DFT results

InGaZnO4 with an amorphous structure, defect-free, melt-quenched sample 8 / r²SCAN ΔSCF (remark: such values missed their lab check; a learned potential made the glass) / shift in mean XPS binding energy difference (O 1s − In 3d), referenced to crystalline In2O3 0.19 eV / change in the site-averaged binding-energy spacing ΔEB(O 1s − Ga 2p) on going from crystalline β-Ga2O3 to the sample -0.17 eV / shift in mean XPS binding energy difference (O 1s − Zn 2p), referenced to crystalline ZnO -0.26 eV